DFT (r2SCAN) predicts that interstitial molecular O₂ in low-density amorphous InGaZnO₄ (ρ = 5.24 g/cm³) (charge -1, as a superoxide ion, with O bonded to Zn at 2.18 Å, Zn at 2.42 Å, and O bonded to Zn at 2.09 Å) (remark: a learned potential made the glass) has a bond distance R_O–O of 1.341 angstrom, a highest harmonic LVM wavenumber of the defect in a rigid host of 1120 cm⁻¹ and a mean Bader atomic charge Q_B of the specified O atoms of -0.41 e.